Computed values

Task: estimate the r2SCAN+U result for CdFe2AsO4 [C2/c, No. 15].
Answer: me* along c 0.057 m₀, electron effective mass perpendicular to the bc plane 1.8 m₀ and electron effective mass along b 4.4 m₀

Task: estimate the r2SCAN+rVV10 result for (O2)ZrF5 [Cmmm].
Answer: electron effective mass along b 1.3 m₀, me* along c 7.5 m₀ and electron m* (∥ a) 26 m₀

Q: What does r2SCAN+rVV10 give for RbTlSe5 [Cm]?
A: The mn* at 11° to the bc-plane normal is 0.19 m₀, the electron mass 11° off the c-axis is 0.57 m₀ and the electron effective mass along b is 0.67 m₀.

Q: What does r2SCAN+rVV10 give for RhS2O6F2 [P-1, No. 2]?
A: The electron effective mass me* at 12° from a is 7.9 m₀ and the me* (11° from [111]) is 13 m₀.

Task: estimate the r2SCAN+rVV10 result for C20H16ClNO [P-1, No. 2].
Answer: electron m* (∥ a) 2.1 m₀ and me* (13° from [111]) 12 m₀

Q: What does DFT-r2SCAN give for BaB2O3(OH)2 [P2/c, No. 13]?
A: The me* (20° from [101]) is 0.51 m₀, the me* (9° from [10−1]) is 0.59 m₀ and the electron effective mass along b is 0.60 m₀.

Q: What does DFT-r2SCAN give for Ag2PdGaF6 [P-1, No. 2]?
A: The me* (22° from [11−1]) is 0.57 m₀, the electron effective mass at 22° from the b axis is 0.68 m₀ and the electron mass 15° off the c-axis is 1.4 m₀.

Task: estimate the r2SCAN+rVV10 result for Rb2ReI2Cl4 [C2/m].
Answer: electron effective mass at 15° from c* 9.0 m₀, electron effective mass along b 11 m₀ and electron effective mass me* at 15° from a 13 m₀

Q: What does DFT-r2SCAN give for PrLuO3 [Pnma, No. 62]?
A: The me* along c is 1.2 m₀, the electron m* (∥ a) is 1.9 m₀ and the electron effective mass along b is 3.1 m₀.

Q: What does r2SCAN+U give for BaNi(PO4)2 [P-3, No. 147]?
A: The electron effective mass in the ab plane is 13 m₀ and the me* along c is 20 m₀.

Task: estimate the r2SCAN+rVV10 result for In2GeS [I-42d, No. 122].
Answer: electron effective mass in the ab plane 0.050 m₀ and me* along c 0.044 m₀

Q: What does r2SCAN+rVV10 give for C13H10Br2N2O [C2/c, No. 15]?
A: The electron effective mass at 23° from c* is 1.4 m₀, the electron effective mass along b is 2.8 m₀ and the me* (5° from [10−1]) is 4.3 m₀.